DFT results

| Formula | Case | Functional | Remark | Transition level above valence band of monoclinic HfO2 (+3/+1) [eV] |
|---|---|---|---|---|
| (V_O + H) near the interface of amorphous SiO$_{2}$ with overlying monoclinic HfO$_{2}$(001) | 2.0 Å into the amorphous SiO2 from interface 1 | HISS | one site in one model; the passivant doesn't stay bonded at the defect; includes a wider rearrangement of the stack; the same calculation in HSE06 missed its lab check | 3.36 |